Calculated properties

Calculations on an O atom (bonded to H and C, and to Zn of the surface; donating an H bond to O) of intact adsorbed HCOOH on hydroxyl-covered wurtzite-type ZnO(0001) bearing 5.6 bridge-bonded OH groups per square nanometer (coverage 0.92 per nm²) with r2SCAN on r2SCAN+rVV10 geometries (remark: the slab has an unscreened polarization field; at best metastable, as a reacted form is lower; a bond of the surface opens) yield a Bader charge on O in the ground state of -1.21 e, a Bader charge on O in the core-hole state, including the charge of the hole of -0.75 e and an adsorbate Bader electron gain in the core-hole state (overstates charge transfer) of 0.33.
With r2SCAN meta-GGA, we obtain for a Ta dopant on a Hf site neighboring a native O interstitial in HfZrO4 (space group Pc) (polar orthorhombic phase, Hf and Zr in alternate (001) planes, charge +1, on the O site with 2 Zr at 2.04 to 2.16 Å and 1 Hf at 2.13 Å) a mean Bader charge on 2 O atoms at 3.8 Å from the defect centre of -1.30 e and a Bader partial charge q on one hafnium atom lying 3.9 Å from the defect center of 2.67 e.
With r2SCAN on r2SCAN+rVV10 geometries, we obtain for a surface O atom (bonded to 3 La, and to Zr of the adsorbate; 0.1 Å below the adsorbate-free surface's top heavy atom) beside the adsorbed product of the step O-H* + O-Zr(C5H5)(NMe2)2* → (O)2Zr(C5H5)(NMe2)* + HNMe2 (earlier: ZrCp(NMe2)3 binds at O-H and loses NMe2 as HNMe2) on hydroxylated (0001) surface of hexagonal La2O3 with 10.0 OH groups per nm² (coverage 0.83 per nm²) (remark: one of several forms of this termination; the surface is metastable, as it has a lower form; the product may have lower forms) a Bader charge on O in the ground state of -1.29 e.
Calculations on a surface O atom (bonded to Si, and to Sn of the adsorbate; 0.4 Å below the adsorbate-free surface's top heavy atom) beside the adsorbed product of the step O-H* + Sn(tBu)(NMe2)3 → O-Sn(tBu)(NMe2)2* + HNMe2 on α-cristobalite SiO2(101) slab with single (Q3) silanols at a coverage of 4.9 nm⁻² (coverage 0.61 per nm²) with r2SCAN on r2SCAN+rVV10 geometries (remark: the product may have lower forms) yield a Bader charge on O in the ground state of -1.49 e and a Bader charge on O in the core-hole state, including the charge of the hole of -0.85 e.
Calculations on a Ca dopant on an Al site neighboring a Hf dopant on an Al site in alpha-Al2O3 (charge -2) with r2SCAN meta-GGA yield a Bader partial charge q on one oxygen atom lying 2.9 Å from the defect center of -1.57 e, a Bader partial charge q on one aluminum atom lying 3.0 Å from the defect center of 2.50 e, a Bader partial charge q on one oxygen atom lying 3.1 Å from the defect center of -1.62 e, a mean Bader charge on 2 O atoms at 3.3 Å from the defect centre of -1.63 e, a Bader partial charge q on one oxygen atom lying 3.5 Å from the defect center of -1.56 e and a Bader partial charge q on one aluminum atom lying 3.7 Å from the defect center of 2.06 e.
Calculations on an O atom (bonded to N of the surface) of reacted O3 (split into HO2 (with H from the slab, on Hf) and H2NO (with NH2 from the slab, with no bond to the surface)) on aminated monoclinic HfO2(001) with 3.8 × 10¹⁴ cm⁻² bridging NH2 and 3.8 × 10¹⁴ cm⁻² bridging OH (coverage 0.95 per nm²) with r2SCAN on r2SCAN+rVV10 geometries (remark: the surface is metastable, as it has a lower form; other products may be lower; less sure, as electrons probably drifted into a level that the hole pulls down) yield a Bader charge on O in the core-hole state, including the charge of the hole of -0.33 e and an adsorbate Bader electron gain in the core-hole state (overstates charge transfer) of 0.52.
With r2SCAN on r2SCAN+rVV10 geometries, we obtain for an O atom (bonded to N, and to Ru of the surface) of intact adsorbed Co(CO)3(NO) on bare Ru(0001) (coverage 0.99 per nm²) (remark: partly dissociated, with a bond stretched by over 18%) a Bader charge on O in the ground state of -0.56 e, a Bader charge on O in the core-hole state, including the charge of the hole of -0.45 e and an adsorbate Bader electron gain in the core-hole state (overstates charge transfer) of 0.86.
Calculations on a Cl dopant on an O site neighboring a Li dopant on a Ga site in β-Ga2O3 (space group C2/m) (charge -1, on the Ga site with 4 O at 1.84 to 1.87 Å and the O site with 3 Ga at 1.84 to 1.94 Å, atom: O with 2 Ga at 1.78 to 1.83 Å and 1 Li at 1.81 Å, 1.8 Å from the defect) with r2SCAN meta-GGA yield a ground-state Bader charge of O of -1.33 e and a Δq_Bader(O) relative to the pristine bulk of -0.03 e.
Calculations on an O atom (in HO3Ru; bonded to Ru, and to Ge of the surface) of reacted RuO4 (split into GeHO3Ru (with GeH from the slab, on Ge) and O (on Ge)) on Ge(100)-(2×1), with one H on each dimer atom (coverage 0.78 per nm²) with r2SCAN on r2SCAN+rVV10 geometries (remark: other products may be lower; less sure, as electrons probably drifted into a level that the hole pulls down) yield a Bader charge on O in the core-hole state, including the charge of the hole of -0.69 e and an adsorbate Bader electron gain in the core-hole state (overstates charge transfer) of 0.70.
With r2SCAN meta-GGA, we obtain for a Si-on-Hf antisite defect neighboring H at an interstitial site in HfSiO4 (space group I41/amd) (charge -1, atom: O with 2 Si at 1.66 to 1.67 Å and 1 Hf at 2.30 Å, 1.7 Å from the defect) a ground-state Bader charge of O of -1.60 e and a Δq_Bader(O) relative to the pristine bulk of -0.12 e.
With r2SCAN on r2SCAN+rVV10 geometries, we obtain for an O atom (bonded to H and P; one of 2 alike) of intact adsorbed BuPO3H2 on bare Cu(111) (coverage 0.67 per nm²) a Bader charge on O in the ground state of -1.46 e, a Bader charge on O in the core-hole state, including the charge of the hole of -0.95 e, an adsorbate Bader electron gain in the core-hole state (overstates charge transfer) of 0.47 and a CLS_max − CLS_min for O 1s over like atoms (initial state) of 0.30 eV.
Calculations on F on O's site next to a vacancy of O in cubic Sc2O3 (space group Ia-3) (charge +1) with r2SCAN meta-GGA (remark: leaves out electrons in basins with no nucleus) yield a Bader partial charge q on one oxygen atom lying 4.2 Å from the defect center of -1.39 e, a Bader partial charge q on one oxygen atom lying 4.5 Å from the defect center of -1.37 e and a Bader partial charge q on one oxygen atom lying 5.6 Å from the defect center of -1.37 e.
With r2SCAN meta-GGA, we obtain for one oxygen atom introduced into the amorphous W64B20N16 structure (in one cell, at the most stable site, with nearby atoms W 2.17, W 2.19, W 2.19, W 2.21, N 2.46 Å away) (remark: a learned potential made the glass) an atoms-in-molecules (AIM) net charge on the O atom of -1.20 e, an estimated partial volume per O atom of 4.6 Å^3 and a greatest distance moved by a host atom (one of the tungsten atoms) of 1.08 Å.
Calculations on an O atom (in O2; bonded to O, and to N of the surface) of reacted O2 (split into O (on N) and O (on Si)) on F- and NH-terminated amorphous Si3N4 (4.3 and 4.3 per nm², respectively) (coverage 0.86 per nm²) with r2SCAN on r2SCAN+rVV10 geometries (remark: one small patch, and a learned potential made the glass; the surface is metastable, as it has a lower form; other products may be lower; less sure, as electrons probably drifted into a level that the hole pulls down) yield a Bader charge on O in the core-hole state, including the charge of the hole of -0.17 e and an adsorbate Bader electron gain in the core-hole state (overstates charge transfer) of 0.75.
Calculations on a surface O atom (bonded to H and Si, and to Al of the adsorbate; level with the adsorbate-free surface's top heavy atom) beside intact adsorbed AlCl3 on dimer-reconstructed Si0.5Ge0.5(100) bearing OH on Si and H on Ge in all dimers, in an alternating left-right pattern along the row (coverage 0.82 per nm²) with r2SCAN on r2SCAN+rVV10 geometries (remark: one random arrangement of the alloy) yield a Bader charge on O in the ground state of -1.55 e and a Bader charge on O in the core-hole state, including the charge of the hole of -1.02 e.
With r2SCAN meta-GGA, we obtain for Se on O's site in monoclinic ZrO2 (space group P21/c) (charge +2, on the O site with 3 Zr at 2.05 to 2.16 Å, atom: O with 1 Se at 1.92 Å and 3 Zr at 2.21 to 2.24 Å, 1.9 Å from the defect) a ground-state Bader charge of O of -1.19 e and a Δq_Bader(O) relative to the pristine bulk of 0.11 e.